According to r2SCAN meta-GGA, Sc2FeRuIn2 in Amm2 (+3.6% uniaxial strain along [100]) (remark: without LO-TO splitting) has a highest-frequency Γ mode without LO–TO splitting of 281 cm⁻¹.
At the r2SCAN meta-GGA level, CoRu₃ in C2/m (remark: without LO-TO splitting) shows a highest-frequency Γ mode without LO–TO splitting of 233 cm⁻¹.
At the DFT-LDA level, Y2CBr2 in R-3m (+1.2% shear strain between [11-20] and [0001]) (remark: without LO-TO splitting) shows a highest-frequency Γ mode without LO–TO splitting of 515 cm⁻¹.
At the PET-MAD-S 1.6+D3(BJ) (machine-learned potential) level, Ge3S5Se in Cm (remark: without LO-TO splitting) shows a highest-frequency Γ mode without LO–TO splitting of 392 cm⁻¹.
According to MACE-MPA-0 (machine-learned potential), VAu₄ in I4/mmm (biaxial ε_∥ = -1.5%, (001) plane) (remark: without LO-TO splitting) has a highest-frequency Γ mode without LO–TO splitting of 214 cm⁻¹.
At the r2SCAN meta-GGA level, KRb₃Ag₄Se₄ in I4mm ([001], [110] shear strain component = +1.8%) (remark: without LO-TO splitting) shows a highest-frequency Γ mode without LO–TO splitting of 141 cm⁻¹.
At the DFT (PBEsol) level, Ag₂CdGeS₄ in I4̄2m (ε_[100] = -1%, uniaxial) (remark: without LO-TO splitting) shows a highest-frequency Γ mode without LO–TO splitting of 366 cm⁻¹.
According to HSE06 hybrid DFT, HfScCu in P4/mmm (remark: without LO-TO splitting) has a highest-frequency Γ mode without LO–TO splitting of 187 cm⁻¹.
According to PET-OMat-S (machine-learned potential), ScNi₄Sb in F4̄3m (remark: without LO-TO splitting) has a highest-frequency Γ mode without LO–TO splitting of 339 cm⁻¹.
At the MACE-MPA-0 (machine-learned potential) level, chalcopyrite silver gallium ditelluride (remark: without LO-TO splitting) shows a highest-frequency Γ mode without LO–TO splitting of 182 cm⁻¹.
At the PET-MAD-S 1.6+D3(BJ) (machine-learned potential) level, Zn₂F₃I in Cm (remark: without LO-TO splitting) shows a highest-frequency Γ mode without LO–TO splitting of 490 cm⁻¹.
At the DFT (PBEsol) level, strontium silicofluoride (SrSiF₆) in Fm3̄m (remark: without LO-TO splitting) shows a highest-frequency Γ mode without LO–TO splitting of 708 cm⁻¹.
At the DFT (PBEsol) level, BaPdIn in P6̄m2 (remark: without LO-TO splitting) shows a highest-frequency Γ mode without LO–TO splitting of 160 cm⁻¹.
According to r2SCAN meta-GGA, Ga₂InAs₃ in P3m1 (remark: without LO-TO splitting) has a highest-frequency Γ mode without LO–TO splitting of 258 cm⁻¹.
According to DFT (PBEsol), Mg2PH in R-3m (remark: without LO-TO splitting) has a highest-frequency Γ mode without LO–TO splitting of 1686 cm⁻¹.
At the r2SCAN meta-GGA level, CsRbCaF₄ in I4mm (remark: without LO-TO splitting) shows a highest-frequency Γ mode without LO–TO splitting of 415 cm⁻¹.